Calculated properties

When Ga16 Ir7 Sc6 [Fm-3m] is calculated with r2SCAN, the shear modulus G is 48 GPa and the Young's modulus is 130 GPa.
When As8 Sr3 Te3 [P21/m] is calculated with r²SCAN+rVV10, the shear modulus G is 13 GPa and the Young's modulus is 35 GPa.
When Nb5 Te4 W1 [Cmmm] is calculated with r²SCAN+rVV10, the shear modulus G is 34 GPa and the Young's modulus is 86 GPa.
When Cs1 Ir11 Li1 Sb2 Ti2 [P4/mmm] is calculated with r2SCAN, the shear modulus G is 67 GPa and the Young's modulus is 166 GPa.
We ran r²SCAN+rVV10 on B2 Cs1 In1 N2 [P-6m2] and found that its shear modulus G is 26 GPa and its Young's modulus is 66 GPa.
We ran r²SCAN+rVV10 on Bi6 Cs2 Pb5 Ti9 [R-3m] and found that its shear modulus G is 21 GPa and its Young's modulus is 54 GPa.
We ran r2SCAN on Fe3 Ir3 Mn2 Pb2 Ti8 [I4/mmm] and found that its shear modulus G is 41 GPa and its Young's modulus is 110 GPa.
In experiments on As2 Se3 (amorphous), the shear modulus is 8 GPa. In experiments on As2 Se3 (amorphous, glass), the Young's modulus is 18.3 GPa. When As2 Se3 [C2/m] is calculated with r²SCAN+rVV10, the shear modulus G is 20 GPa and the Young's modulus is 49 GPa.
When Ba1 F6 Sn1 [R-3] is calculated with r2SCAN, the shear modulus G is 26 GPa and the Young's modulus is 65 GPa.
We ran r2SCAN on K4IrO5 [I4] and found that its shear modulus G is 17 GPa and its Young's modulus is 43 GPa.
When CaRh3Ge2 [Imma] is calculated with r2SCAN, the shear modulus G is 75 GPa and the Young's modulus is 193 GPa.
We ran r2SCAN on Hf21 N15 Sb13 Tl1 [R3] and found that its shear modulus G is 24 GPa and its Young's modulus is 59 GPa.
When Cs1 Mo1 S2 Se2 Ta1 [Pmm2] is calculated with r²SCAN+rVV10, the shear modulus G is 26 GPa and the Young's modulus is 67 GPa.
We ran r2SCAN on KSc(C2O4)2·4H2O [I41/a] and found that its shear modulus G is 13 GPa and its Young's modulus is 36 GPa.
We ran r2SCAN on B1 Cr2 [I4/mcm] and found that its shear modulus G is 205 GPa and its Young's modulus is 504 GPa.
We ran r²SCAN+rVV10 on Fe1 In1 O6 Te1 [P321] and found that its shear modulus G is 75 GPa and its Young's modulus is 198 GPa.